Computed values

compound; space group; system; theory; result
rhombohedral MgPdO₃; R3̄; -; DFT-r2SCAN; "frequency of the lowest Γ-point optical mode (negative values denote imaginary frequencies) 234.9 cm^-1; lattice thermal conductivity at 300 K, averaged over x, y and z 21.42 W/m-K; in-plane (⊥ c) lattice thermal conductivity at 300 K 23.84 W/m-K; phonon thermal conductivity along the c-axis at 300 K 16.57 W/m-K; mean κ_lat of the monoisotopic crystal at T = 300 K 22.02 W/m-K"
orthorhombic SbNbO₄; Cmc2₁; -; DFT-r2SCAN; frequency of the lowest Γ-point optical mode (negative values denote imaginary frequencies) 62.99 cm^-1
hexagonal Mo₃Rh₂Ni; P6̄m2; -; DFT-PBEsol; frequency of the lowest Γ-point optical mode (negative values denote imaginary frequencies) 72.04 cm^-1
monoclinic Zn₂HfO₄; C2/m; +0.5% biaxial strain parallel to (010); DFT-r2SCAN; frequency of the lowest Γ-point optical mode (negative values denote imaginary frequencies) 84.45 cm^-1
orthorhombic LiAuO₂; Cmcm; -; DFT-PBEsol; "frequency of the lowest Γ-point optical mode (negative values denote imaginary frequencies) -179.0 cm^-1; orientationally averaged electronic relative permittivity εr,∞ 5.128; mean long-wavelength refractive index 2.264"
orthorhombic Cd₃Zn₂Se₂Te₃; Imm2; -2% biaxial strain parallel to (010); DFT-r2SCAN; frequency of the lowest Γ-point optical mode (negative values denote imaginary frequencies) 25.17 cm^-1
monoclinic W₂SeS₂Te; Cm; uniaxial strain ∥ [001]: +1%, transverse dimensions constant; r2SCAN+rVV10; frequency of the lowest Γ-point optical mode (negative values denote imaginary frequencies) 19.82 cm^-1
Sc2RuZn2; I4/mmm; -; DFT-PBEsol; frequency of the lowest Γ-point optical mode (negative values denote imaginary frequencies) 111.5 cm^-1
RbAgInF6; C2; -; PET-MAD-S 1.6 (machine-learned potential); frequency of the lowest Γ-point optical mode (negative values denote imaginary frequencies) 56.20 cm^-1
hexagonal TiAg₅; P6̄2m; -; DFT-PBEsol; "frequency of the lowest Γ-point optical mode (negative values denote imaginary frequencies) 75.61 cm^-1; phonon-limited in-plane resistivity ρab at 300 K 22.70 micro-ohm cm; phonon-limited electrical resistivity ρc at 300 K 26.50 micro-ohm cm; total EPC strength λ 0.323; electronic MFP λe (T = 300 K) 5.908 nm"
As2Se3; C2/m; -; rVV10; frequency of the lowest Γ-point optical mode (negative values denote imaginary frequencies) 45.38 cm^-1
rhombohedral CdSc₄P₄S; R3m; -; DFT-r2SCAN; frequency of the lowest Γ-point optical mode (negative values denote imaginary frequencies) 30.11 cm^-1